Calculations on B1 ScN with DFT (r2SCAN) yield a crystallographic density Dx of 4.30 g/cc and a crystal binding energy relative to isolated atoms of 6.59 eV per atom. Measurements on ScN (Fm-3m) find a density of 4.21 g/cm³ (cubic, theoretical density) and a cohesive energy of 6.7 eV per atom (rock-salt). With DFT (r2SCAN), we obtain for LaGa₆ (I4/mmm, no. 139) a crystallographic density Dx of 6.67 g/cc, an energy relative to competing phases of 112 meV atom⁻¹, a crystal binding energy relative to isolated atoms of 3.30 eV per atom and a D(EF) of 0.39 per eV per atom. Calculations on LaTa₃W₃MoS₁₄ (P6₃/m, no. 176) with r2SCAN+rVV10 yield a crystallographic density Dx of 6.57 g/cc and a crystal binding energy relative to isolated atoms of 5.90 eV per atom. With DFT (r2SCAN), we obtain for CsZr₃CoP₂S₂ (P2₁/m, no. 11) a crystallographic density Dx of 5.37 g/cc, an energy relative to competing phases of 103 meV atom⁻¹, a crystal binding energy relative to isolated atoms of 5.33 eV per atom and a D(EF) of 0.47 per eV per atom. Calculations on Sr6Ce2O9 (C2/m) with DFT (r2SCAN) yield a crystallographic density Dx of 5.46 g/cc, an energy relative to competing phases of 26 meV atom⁻¹ and a crystal binding energy relative to isolated atoms of 5.75 eV per atom. Calculations on Nd₃YSe₆ (R3, no. 146) with DFT (r2SCAN) yield a crystallographic density Dx of 5.31 g/cc and an energy relative to competing phases of 59 meV atom⁻¹. With r2SCAN+rVV10, we obtain for W₂Te₃Se (P6̄m2, no. 187) a crystallographic density Dx of 9.44 g/cc, an energy relative to competing phases of 49 meV atom⁻¹ and a crystal binding energy relative to isolated atoms of 4.69 eV per atom. With DFT (r2SCAN), we obtain for Mo₆N₇ (Fm3̄m, no. 225) a crystallographic density Dx of 7.92 g/cc, an energy relative to competing phases of 137 meV atom⁻¹, a crystal binding energy relative to isolated atoms of 5.63 eV per atom and a D(EF) of 0.16 per eV per atom. With r2SCAN+rVV10, we obtain for Ba2ScZrSn2 (P-4m2) a crystallographic density Dx of 5.35 g/cc, an energy relative to competing phases of 102 meV atom⁻¹, a crystal binding energy relative to isolated atoms of 4.22 eV per atom and a D(EF) of 0.42 per eV per atom. With r2SCAN+rVV10, we obtain for CoAlO₂(OH)₂ (Pm, no. 6) a crystallographic density Dx of 4.12 g/cc, an energy relative to competing phases of 15 meV atom⁻¹ and a crystal binding energy relative to isolated atoms of 5.00 eV per atom. Calculations on Sr3Te2Br2 (R-3m) with r2SCAN+rVV10 yield a crystallographic density Dx of 4.36 g/cc, an energy relative to competing phases of 32 meV atom⁻¹ and a crystal binding energy relative to isolated atoms of 4.14 eV per atom. Calculations on Y2MgCu2 (P4/mbm) with DFT (r2SCAN) yield a crystallographic density Dx of 5.07 g/cc, a crystal binding energy relative to isolated atoms of 3.78 eV per atom and a D(EF) of 1.072 per eV per atom.